DFT results

| compound | symmetry | case | method | remark | result |
|---|---|---|---|---|---|
| 4H-SiC | P63mc | interstitial N, 4H polytype, charge 0, spin 1/2, about Cs symmetry, nucleus: Si with 4 C at 1.87 to 1.89 Å, 3.09 Å from the atom with the most spin | DD-PBE0 on HSE06 geometries | - | Voronoi spin population of the atom 0.002 electrons |
| silicon-I | - | N–O defect pair (N$_\text{i}$–O$_\text{i}$), charge 0, spin 1/2, about Cs symmetry, nucleus: Si with 4 Si at 2.34 to 2.36 Å, 3.78 Å from the atom with the most spin, mean of 2 alike | r2SCAN on HSE06 geometries | this charge is never the stable one | Voronoi spin population of the atom 0.031 electrons |
| β-silicon nitride | P6$_3$/m | vacancy–vacancy defect pair (V$_\text{N}$–V$_\text{Si}$), charge 0, spin 1/2, on the N site with 3 Si at a mean 1.73 Å, about Cs symmetry, nucleus: Si with 4 N at 1.73 to 1.74 Å, 4.04 Å from the atom with the most spin, mean of 2 alike | HSE | - | Voronoi spin population of the atom 0.003 electrons; spin-up minus spin-down p occupation in the atom's PAW sphere 0.001 electrons; d-orbital spin population in the atom's PAW sphere 0.001 electrons |
| monoclinic hafnia | P2$_1$/c | substitutional Co impurity at the Hf site, charge +1, spin 1, about C1 symmetry, nucleus: Hf with 7 O at 2.03 to 2.24 Å, 3.11 Å from the atom with the most spin | r2SCAN on HSE06 geometries | a lower, rearranged state exists; the ground state is unsure | Voronoi spin population of the atom 0.000 electrons |
| alpha-quartz silica | - | Mg–H defect pair (Mg$_\text{Si}$–H$_\text{i}$), charge 0, spin 1/2, about C1 symmetry, nucleus: Si with 4 O at 1.61 to 1.62 Å, 3.81 Å from the atom with the most spin | r2SCAN on HSE06 geometries | - | Voronoi spin population of the atom -0.003 electrons |